Calculated properties

Task: estimate the r²SCAN result for orthorhombic WCr2Pt8 in Immm, No. 71.
Answer: field gradient's asymmetry (W) 0.06 and field gradient's asymmetry (Cr) 0.75

Task: estimate the r2SCAN+rVV10 result for hexagonal BaMo6Te3S3 in P-6, No. 174.
Answer: field gradient's asymmetry (S) 0.54

Q: What does r²SCAN give for BaPd2Pt in R-3m?
A: The field gradient's asymmetry (Pd) is 0.05.

Q: What does r²SCAN give for rhombohedral Y2CoIr3 in R-3m, No. 166?
A: The field gradient's asymmetry (Y) is 0.13 and the field gradient's asymmetry (Co) is 0.19.

Q: What does r²SCAN give for monoclinic WRuPt4 in C2/m, No. 12?
A: The field gradient's asymmetry (Ru) is 0.51.

Q: What does r²SCAN give for tetragonal Sr2CaAl in P4mm, No. 99?
A: The field gradient's asymmetry (Ca) is 0.00 and the field gradient's asymmetry (Al) is 0.00.

Q: What does r²SCAN give for orthorhombic RuIr3Si2 in Pmc2_1, No. 26?
A: The field gradient's asymmetry (Ru) is 0.53.

Task: estimate the r²SCAN result for the 189Os Mössbauer spectrum of tetragonal Ce2Ni3OsSi4 in P-4m2, No. 115.
Answer: field gradient's asymmetry (Os) 0.00

Task: estimate the r²SCAN result for Ni2RhIr in Pmm2.
Answer: field gradient's asymmetry (Rh) 0.58, field gradient Vzz (Ir) 6.03 ×10²¹ V/m², field gradient's asymmetry (Ir) 0.66, quadrupole coupling size (Ir) 119 MHz and highest NQR line (Ir) 63.7 MHz

Q: What does r²SCAN give for tetragonal Ca2MnPt3Si4 in P-4m2, No. 115?
A: The field gradient's asymmetry (Mn) is 0.30.

Q: What does r²SCAN give for trigonal NaLiIrCl6 in P-31c, No. 163?
A: The field gradient's asymmetry (Ir) is 0.00, the quadrupole coupling size (Ir) is 553 MHz and the highest NQR line (Ir) is 277 MHz.

Q: What does r²SCAN give for Hf2Ni2Pt in P4/mbm?
A: The field gradient's asymmetry (Hf) is 0.70.

Q: What does r²SCAN give for orthorhombic TlHgAlF6 in Imma, No. 74?
A: The field gradient's asymmetry (Tl) is 0.26, the field gradient Vzz (Hg) is 20.9 ×10²¹ V/m², the field gradient's asymmetry (Hg) is 0.78, the quadrupole coupling size (Hg) is 196 MHz and the highest NQR line (Hg) is 108 MHz.

Q: What does r2SCAN+U give for NiAu2InO6 in C2/c?
A: The field gradient's asymmetry (Ni) is 0.20, the field gradient Vzz (Au) is 8.98 ×10²¹ V/m² and the field gradient's asymmetry (Au) is 0.90.

Q: What does r²SCAN give for tetragonal Sr5Au2Zn in I4/mcm, No. 140?
A: The field gradient's asymmetry (Zn) is 0.00.

Q: What does r²SCAN give for orthorhombic W2NiIr in Pmmm, No. 47?
A: The field gradient's asymmetry (W) is 0.50.

Q: What does r²SCAN give for tetragonal Ca5Ge2As in I4/mcm, No. 140?
A: The field gradient's asymmetry (Ge) is 0.30 and the field gradient's asymmetry (As) is 0.17.

Task: estimate the r²SCAN result for orthorhombic PtBeSi in Pnma, No. 62.
Answer: field gradient's asymmetry (Si) 0.44

Task: estimate the r²SCAN result for the 193Ir Mössbauer spectrum of hexagonal PuIr3B2 in P6/mmm, No. 191.
Answer: field gradient's asymmetry (Ir) 0.69

Task: estimate the r²SCAN result for hexagonal HfOsAs in P-62m, No. 189.
Answer: field gradient's asymmetry (Hf) 0.56, field gradient Vzz (Os) 2.41 ×10²¹ V/m² and field gradient's asymmetry (Os) 0.76

Task: estimate the r²SCAN result for monoclinic Sr2Pt6SnSi in C2/m, No. 12.
Answer: field gradient's asymmetry (Si) 0.08

Q: What does r²SCAN give for tetragonal CrPd2Pt in I-4m2, No. 119?
A: The field gradient's asymmetry (Cr) is 0.28, the field gradient Vzz (Pt) is 0.91 ×10²¹ V/m² and the field gradient's asymmetry (Pt) is 0.27.

Q: What does r2SCAN+rVV10 give for monoclinic Tl2CrNp2S6 in C2/m, No. 12?
A: The field gradient's asymmetry (Tl) is 0.09 and the field gradient's asymmetry (Cr) is 0.04.

Q: What does r²SCAN give for orthorhombic CaLaIrGa in Amm2, No. 38?
A: The field gradient's asymmetry (La) is 0.62.

Q: What does r2SCAN+U give for LiNiIrF6 in P42nm?
A: The field gradient's asymmetry (Li) is 0.35 and the field gradient's asymmetry (Ni) is 0.40.

Q: What does r²SCAN give for Ca2RuPtSn4 in Amm2?
A: The field gradient's asymmetry (Ru) is 0.61, the field gradient Vzz (Pt) is 7.76 ×10²¹ V/m² and the field gradient's asymmetry (Pt) is 0.75.

Task: estimate the r²SCAN result for tetragonal CaMnIrP2 in I-4m2, No. 119.
Answer: field gradient's asymmetry (Mn) 0.19

Q: What does r²SCAN give for orthorhombic CrRh5Pt6 in Immm, No. 71?
A: The field gradient's asymmetry (Cr) is 0.02.

Task: estimate the r²SCAN result for tetragonal Ni4Pt4Cu in I4/mmm, No. 139.
Answer: field gradient's asymmetry (Ni) 0.01, field gradient Vzz (Pt) -4.82 ×10²¹ V/m² and field gradient's asymmetry (Pt) 0.98

Task: estimate the r²SCAN result for LaIrAl11 in C2/m.
Answer: field gradient's asymmetry (La) 0.24, field gradient Vzz (Ir) 2.86 ×10²¹ V/m² and field gradient's asymmetry (Ir) 0.47

Task: estimate the r²SCAN result for monoclinic TaPt3Cu in C2/c, No. 15.
Answer: field gradient's asymmetry (Ta) 0.69

Q: What does r²SCAN give for orthorhombic ZrPd4Pt in Cmmm, No. 65?
A: The field gradient's asymmetry (Zr) is 0.04, the field gradient Vzz (Pt) is -20.4 ×10²¹ V/m² and the field gradient's asymmetry (Pt) is 0.16.